{"formula": "Pd2 Sr1 Y1", "sg": "No. 123", "xc": "DFT-r2SCAN", "interband part of Im ε(ω) at a photon energy of 3 eV": 6.0, "interband part of Im ε(ω) at a photon energy of 5 eV": 6.2}
{"formula": "C15H12S4", "sg": "P21212", "xc": "DFT-HSE06", "calculated band gap [eV]": 2.57}